1. Sc$_4$InN$_5$ (scandium indium nitride) in R$\bar{3}$m: SevenNet-0 (machine-learned potential) B$_0$ 175 GPa
2. HfWO$_5$ (hafnium tungsten oxide) in Pmm2: PET-OMat-S (machine-learned potential) B$_0$ 171 GPa